Within r²SCAN+rVV10, Pd (100) on top of MgSe<sub>2</sub> (100) is found to have a shortest interatomic distance across the interface of 2.39 angstrom and an interface dipole of 0.0600 eV.
Within r²SCAN+rVV10, Th (110) on top of Na<sub>3</sub>As (10-10), lattice match 2 is found to have a shortest interatomic distance across the interface of 3.10 angstrom and an interface dipole of 1.19 eV.